Within PBEsol, Sr2CrReO6 (space group Fm-3m) (+2.4% biaxial strain in the (110) plane) (remark: doubtful) is found to have a density of states within about 0.2 eV of the Fermi level of 0.558 states/eV per atom, an energy relative to the unstrained cell of 12.20 meV/atom and a mean in-plane stress, positive in tension of 7.290 GPa.